DFT results

Compound & System & Method & Remark & Mean optical permittivity \\
\hline
monoclinic HfO$_2$, space group P21/c, doped with gadolinium (6.25% of cation sites) and containing 1.56% compensating oxygen vacancies & stress-free, Hf$_{30}$Gd$_2$O$_{63}$ SQS supercell, one configuration & DFT (PBEsol) & not checked against measurements & 4.88 \\
polar orthorhombic (space group No. 29) ZrO$_2$ co-substituted with Ga (3.12% of cation sites) and Sc (3.12% of cation sites) plus compensating O-site vacancies (1.56% of O sites) & stress-free, Zr$_{30}$GaScO$_{63}$ SQS supercell, one configuration & DFT-LDA & not checked against measurements & 5.44 \\
tetragonal (P42/nmc) ZrO2 with In on 12.5% of the cation sites and Ta on 12.5% of the cation sites & stress-free, one quasi-random Zr24In4Ta4O64 cell & HSE06 hybrid DFT & not checked against measurements; the tetragonal cell is distorted, and is tetragonal only on average & 4.63 \\
monoclinic HfO$_2$, space group P21/c, doped with magnesium (3.12% of cation sites) and containing 1.56% compensating oxygen vacancies & stress-free, Hf$_{31}$MgO$_{63}$ SQS supercell, one configuration & DFT (PBEsol) & not checked against measurements & 4.87 \\
tetragonal (P42/nmc) ZrO$_2$:Al with Al at a cation-site fraction of 6.25% and compensating V_O at an O-site fraction of 1.56% & film constrained in plane to the (111) net of the polar phase, biaxially strained by +1%, own lowest-energy orientation, alloy modeled by one Zr$_{30}$Al$_2$O$_{63}$ SQS & DFT-LDA & not checked against measurements & 5.42 \\
t-phase ZrO$_2$ (space group P42/nmc) with 12.5 cation% Ce & film constrained in plane to the (001) net of the polar phase, biaxially strained by 0%, own lowest-energy orientation, alloy modeled by one Zr$_{28}$Ce$_4$O$_{64}$ SQS & r2SCAN+rVV10 & not checked against measurements & 5.33 \\
Si-doped monoclinic ZrO$_2$ (P21/c) with 18.8% of cation sites substituted & stress-free, Zr$_{26}$Si$_6$O$_{64}$ SQS supercell, one configuration & DFT-LDA & not checked against measurements; a more distorted form of the stress-free monoclinic phase is lower & 5.03 \\
t-phase HfO$_2$ (space group P42/nmc) with 12.5 cation% Ce & stress-free, Hf$_{28}$Ce$_4$O$_{64}$ SQS supercell, one configuration & r2SCAN+rVV10 & not checked against measurements; the tetragonal cell is distorted, and is tetragonal only on average & 5.08 \\